Computed values

Formula & System & Theory & Result \\
\hline
gaseous NiBr & - & PBE0-D3(BJ) & Ni-Br bond length (central atom to ligand) 2.182 Å; partial charge on the central Ni from IAO population analysis 0.54 e; q$_{Bader}$(Ni), central atom 0.49 e \\
gaseous NiBr2 & name: nickel dibromide & ωB97X-D3(BJ) & centre-to-ligand Ni–Br distance 2.201 Å; Br-Ni-Br bond angle 180 ° \\